Calculated properties

When NiScY in P2<sub>1</sub>/m is calculated with r2SCAN, the volume is 21 Å³/atom.
When YRhCuSi2 in I-4m2 is calculated with r2SCAN, the formation energy is -0.9 eV/atom.
When NbNi<sub>5</sub>O<sub>24</sub>P<sub>6</sub> in R3 is calculated with r²SCAN+U, the electrons per atom (filled shells, O 2p) is 5.0 and the band centre from the valence band top (filled shells, O 2p) is -3.15 eV.
When C<sub>11</sub>H<sub>18</sub>EuI<sub>2</sub>N<sub>4</sub>O<sub>3</sub> in P-1 is calculated with r²SCAN+rVV10, the nearest neighbours (H–O) is 0.98 Å, the nearest neighbours (H–C) is 1.08 Å, the nearest neighbours (N–C) is 1.33 Å, the nearest neighbours (H–I) is 2.43 Å and the nearest neighbours (Eu–O) is 2.47 Å.
When CuH<sub>5</sub>K<sub>2</sub>Mg in Cmc2<sub>1</sub> is calculated with r2SCAN, the hole mass (along a) is 0.73 m_e, the hole mass (along c) is 2.4 m_e and the hole mass (along b) is 4.7 m_e.
When CaLa3Co in Pm-3m is calculated with r2SCAN, the electrons per atom (filled shells, La 5d) is 2.4, the band centre from the Fermi level (filled shells, La 5d) is -1.34 eV, the electrons per atom (filled shells, La 4f) is 0.1, the band centre from the Fermi level (filled shells, La 4f) is -1.18 eV, the electrons per atom (filled shells, Co 3d) is 7.9 and the band centre from the Fermi level (filled shells, Co 3d) is -2.03 eV.
When H<sub>8</sub>N<sub>2</sub>S<sub>5</sub> in P2<sub>1</sub>/c is calculated with r²SCAN+rVV10, the electron mass (at 14° from the normal to the ab plane) is 1.2 m_e, the electron mass (at 14° from a) is 1.9 m_e and the electron mass (along b) is 2.0 m_e.
We ran r²SCAN+rVV10 on Br<sub>6</sub>CuTcTl in P312 and found that its volume is 30 Å³/atom.
When Ba2MgAu3As4 in P-4m2 is calculated with r2SCAN, the interband ε2 (3 eV) is 12 and the interband ε2 (5 eV) is 7.4.
When Ba<sub>2</sub>InMg in Fm-3m is calculated with r2SCAN, the absorption of a small sphere in water (400 to 700 nm) is 32 μm²/μm³ and the absorption of a small sphere in water (700 to 1350 nm) is 7.8 μm²/μm³.
We ran r²SCAN+rVV10 on FrGeCl3 in R3m and found that its nearest neighbours (Ge–Cl) is 2.38 Å and its nearest neighbours (Fr–Cl) is 3.81 Å.
We ran r2SCAN on Al<sub>4</sub>Ca<sub>2</sub>GaZn<sub>3</sub> in P-4m2 and found that its plasma frequency is 5.26 eV, its rms Fermi velocity is 8.13 ×10⁵ m/s, its resistivity times mean free path is 15.6 ×10⁻¹⁶ Ω m², its lowest plasma frequency is 3.98 eV, its highest plasma frequency is 5.80 eV and its resistivity times mean free path along best axis is 13.7 ×10⁻¹⁶ Ω m².
When AgMnOS in P4/nmm is calculated with r2SCAN, the plasma frequency is 3.00 eV, the rms Fermi velocity is 4.53 ×10⁵ m/s, the resistivity times mean free path is 27.7 ×10⁻¹⁶ Ω m², the lowest plasma frequency is 0.06 eV, the highest plasma frequency is 3.67 eV and the resistivity times mean free path along best axis is 18.5 ×10⁻¹⁶ Ω m².
When Ba3CaTa2O9 in P-3m1 is calculated with r2SCAN, the mean Bader charge (Ba) is 1.60 e, the mean Bader charge (Ca) is 1.57 e, the mean Bader charge (Ta) is 2.96 e and the mean Bader charge (O) is -1.37 e.
When AsO<sub>6</sub>RhSr in P312 is calculated with r²SCAN shifted to the HSE06 gap, the computed onset above band gap is 0.00 eV, the onset of direct absorption at 10 per μm is 1.49 eV and the efficiency of an ideal solar cell 0.5 μm thick by direct absorption is 31.9 %.
When Pt<sub>3</sub>Rh<sub>7</sub> in C2/m is calculated with r2SCAN, the elastic constant (C44) is 167 GPa, the elastic constant (C55) is 115 GPa, the elastic constant (C66) is 163 GPa, the elastic constant (C15) is 19.7 GPa, the elastic constant (C25) is 1.2 GPa and the elastic constant (C35) is -21.7 GPa.
We ran r2SCAN on K<sub>2</sub>NaNbO<sub>4</sub> in I-4 and found that its volume is 18 Å³/atom.
When CsCu<sub>2</sub>F<sub>8</sub>Ge in C2/m is calculated with r2SCAN, the formation energy is -2.3 eV/atom.
When Ag<sub>2</sub>Sc<sub>2</sub>Zn<sub>15</sub> in R-3m is calculated with r2SCAN, the volume is 15 Å³/atom.
When La<sub>5</sub>PdSe<sub>8</sub> in I-4 is calculated with r²SCAN+rVV10, the computed band gap is 0.7 eV.
We ran r2SCAN on Ba<sub>5</sub>Er<sub>8</sub>O<sub>21</sub>Zn<sub>4</sub> in I4/m and found that its electrons per atom (filled shells, O 2p) is 5.1 and its band centre from the valence band top (filled shells, O 2p) is -1.96 eV.
We ran HSE06 on 1T-Li<sub>2</sub>NiO<sub>2</sub> and found that its sizes of the largest moments within atomic spheres (Ni) is 1.71 μB and its sizes of the largest moments within atomic spheres (O) is 0.13 μB.
We ran r²SCAN+U+rVV10 shifted to the HSE06 gap on Cl<sub>3</sub>FrTi in C2/m and found that its computed onset above band gap is 0.38 eV, its onset of direct absorption at 10 per μm is 2.75 eV, its direct absorption at 589 nm is 0.00 per μm and its efficiency of an ideal solar cell 0.5 μm thick by direct absorption is 8.2 %.
We ran r2SCAN on Co<sub>4</sub>Ga<sub>3</sub>Zr<sub>2</sub> in Cmce and found that its largest spin moment within a sphere is 1.40 μB and its best other order less best altermagnet is -77 meV per magnetic atom.